Calculated properties

According to r2SCAN, SrMgCuSi2 (space group I-4m2) has an unscreened free-electron (Drude) plasma energy of 4.31 eV, a smallest principal value of unscreened ħω_p of 3.97 eV, a lowest-energy plasmon of 13.94 eV, an opaque-surface solar absorptance α_sol of 53 %, a visible light transmittance of a 10 nm film of 33 % and a width of the hyperbolic region of 0.10 eV. At the r2SCAN level, Hf₃Zn₁₁ (space group Immm, No. 71) shows an unscreened free-electron (Drude) plasma energy of 3.67 eV, a smallest principal value of unscreened ħω_p of 3.46 eV, a lowest-energy plasmon of 14.05 eV, an opaque-surface solar absorptance α_sol of 43 %, a visible light transmittance of a 10 nm film of 27 % and a width of the hyperbolic region of 0.00 eV. According to r2SCAN, MgNi₅Al₆ (space group Cmmm, No. 65) has an unscreened free-electron (Drude) plasma energy of 5.44 eV, a smallest principal value of unscreened ħω_p of 5.08 eV, a lowest-energy plasmon of 17.25 eV, an opaque-surface solar absorptance α_sol of 41 %, a visible light transmittance of a 10 nm film of 24 % and a width of the hyperbolic region of 0.00 eV. According to r2SCAN, SrRhPtGe₂ (space group P4/nmm, No. 129) has an unscreened free-electron (Drude) plasma energy of 4.06 eV, a smallest principal value of unscreened ħω_p of 2.90 eV, a lowest-energy plasmon of 13.41 eV, a plasmonic quality factor −ε1/ε2 at 633 nm of 0.54, an opaque-surface solar absorptance α_sol of 39 % and a visible light transmittance of a 10 nm film of 32 %. According to r2SCAN, BaGaSn₂ (space group P2₁/m, No. 11) has an unscreened free-electron (Drude) plasma energy of 3.90 eV, a smallest principal value of unscreened ħω_p of 1.21 eV, a lowest-energy plasmon of 11.25 eV, an opaque-surface solar absorptance α_sol of 45 %, a visible light transmittance of a 10 nm film of 19 % and a width of the hyperbolic region of 0.72 eV. At the r2SCAN level, Mg₂In (space group P1̄, No. 2) shows an unscreened free-electron (Drude) plasma energy of 7.60 eV, a smallest principal value of unscreened ħω_p of 7.46 eV, a lowest-energy plasmon of 11.41 eV, a plasmonic quality factor −ε1/ε2 at 633 nm of 1.8, an opaque-surface solar absorptance α_sol of 15 % and a visible light transmittance of a 10 nm film of 16 %. At the r2SCAN level, CeNi₉Si₂ (space group I4₁/amd, No. 141) shows an unscreened free-electron (Drude) plasma energy of 2.76 eV, a smallest principal value of unscreened ħω_p of 1.87 eV, a lowest-energy plasmon of 15.80 eV, a plasmonic quality factor −ε1/ε2 at 633 nm of 0.44, an opaque-surface solar absorptance α_sol of 32 % and a visible light transmittance of a 10 nm film of 19 %. According to r2SCAN, Ba2Sr (space group Immm) has an unscreened free-electron (Drude) plasma energy of 2.05 eV, a smallest principal value of unscreened ħω_p of 1.86 eV, a lowest-energy plasmon of 6.93 eV, a plasmonic quality factor −ε1/ε2 at 633 nm of 0.67, an opaque-surface solar absorptance α_sol of 44 % and a visible light transmittance of a 10 nm film of 53 %. According to r2SCAN, Zr₂Pt₃CuSi₄ (space group P4̄m2, No. 115) has an unscreened free-electron (Drude) plasma energy of 3.25 eV, a smallest principal value of unscreened ħω_p of 1.97 eV, a lowest-energy plasmon of 19.80 eV, an opaque-surface solar absorptance α_sol of 49 %, a visible light transmittance of a 10 nm film of 24 % and a width of the hyperbolic region of 0.00 eV. At the r2SCAN level, Sr₂RhZrO₆ (space group Fm3̄m, No. 225) shows an unscreened free-electron (Drude) plasma energy of 2.03 eV, a lowest-energy plasmon of 0.97 eV, a transparency bandwidth above the plasmon resonance of 3.17 eV, an opaque-surface solar absorptance α_sol of 81 %, a visible light transmittance of a 10 nm film of 89 % and an interband ε2 averaged over 800–2500 nm of 0.17. At the r2SCAN level, NiAs-type PtSb shows an unscreened free-electron (Drude) plasma energy of 6.52 eV, a plasmonic quality factor −ε1/ε2 at 633 nm of 0.79, an opaque-surface solar absorptance α_sol of 29 %, a visible light transmittance of a 10 nm film of 25 % and an interband ε2 averaged over 800–2500 nm of 42. According to r2SCAN, Sr₂Ni₅Ge₄ (space group C2/m, No. 12) has an unscreened free-electron (Drude) plasma energy of 3.19 eV, a smallest principal value of unscreened ħω_p of 1.98 eV, a lowest-energy plasmon of 14.48 eV, a plasmonic quality factor −ε1/ε2 at 633 nm of 0.23, an opaque-surface solar absorptance α_sol of 45 % and a visible light transmittance of a 10 nm film of 37 %.